Simulation summary

According to RPBE//r2SCAN+rVV10, the etch reaction SrF2(s) + 2 Hacac(g) → Sr(acac)2(g) + 2 HF(g) of bulk solid SrF2 in Fm-3m (remark: only r2SCAN+rVV10 has a lab check's verdict) has an overall reaction energy per atom removed of 2.58 eV.
At the HSE06-D3(BJ)//r2SCAN+rVV10 level, the reaction Zr* + 4 F* + C2H6(g) → Zr vacancy + ZrF3(C2H5)(g) + HF(g) at a top Zr atom (originally bonded to 6 F) on β-ZrF4(100) (1.54 nm² cell) (remark: r2SCAN+rVV10 missed its lab check on which materials etch) shows an overall reaction energy per atom removed of 5.42 eV.
At the HSE06-D3(BJ)//r2SCAN+rVV10 level, the etch reaction MgCl2(s) + 2 N2H4(g) → MgCl2(N2H4)2(g) of bulk solid MgCl2 in R-3m (remark: only r2SCAN+rVV10 has a lab check's verdict) shows an overall reaction energy per atom removed of 0.12 eV.
According to ωB97M-V//r2SCAN+rVV10, the etch reaction CoCl2(s) + 2 HI(g) → CoI2(g) + 2 HCl(g) of bulk solid CoCl2 in R-3m (remark: only r2SCAN+rVV10 has a lab check's verdict) has an overall reaction energy per atom removed of 2.06 eV.
According to ωB97M-V//r2SCAN+rVV10, the reaction Y* + 3 HCl(g) + NH3(g) → Y vacancy holding 3 H + YCl3(NH3)(g) at a top Y atom (originally bonded to 5 O) on bare bixbyite Y2O3(111) (1.94 nm² cell) (remark: not checked against measurements) has an overall reaction energy per atom removed of -1.59 eV.
According to HSE06-D3(BJ)//r2SCAN+rVV10, the reaction Mg* + 2 F* + H2(g) → Mg vacancy + MgHF(g) + HF(g) at a top Mg atom (originally bonded to 5 F) on (110)-oriented MgF2 surface (1.58 nm² surface cell) (remark: r2SCAN+rVV10 missed its lab check on which materials etch) has an overall reaction energy per atom removed of 7.46 eV.
At the HSE06-D3(BJ)//r2SCAN+rVV10 level, the reaction Hf* + 4 F* + 2 Si(CH3)3(OCH3)(g) → Hf vacancy + HfF2(OCH3)2(g) + 2 SiF(CH3)3(g) at a top Hf atom (originally bonded to 5 F and 1 O) on a-HfO2 surface, F surface density 6.7 nm⁻² (1.19 nm² surface cell) (remark: r2SCAN+rVV10 missed its lab check on which materials etch; one patch of a glass that a learned potential made; the surface is metastable, as it has a lower form) shows an overall reaction energy per atom removed of 3.68 eV.
At the HSE06-D3(BJ)//r2SCAN+rVV10 level, the reaction Cu* + 2 Cl* + C2H6(g) → Cu vacancy + CuCl(C2H5)(g) + HCl(g) at a top Cu atom (originally bonded to 4 Cl) on CuCl2(001) (1.67 nm² cell) (remark: r2SCAN+rVV10 missed its lab check on which materials etch; a lower magnetic state may exist; its electronic state is in doubt) shows an overall reaction energy per atom removed of 5.06 eV.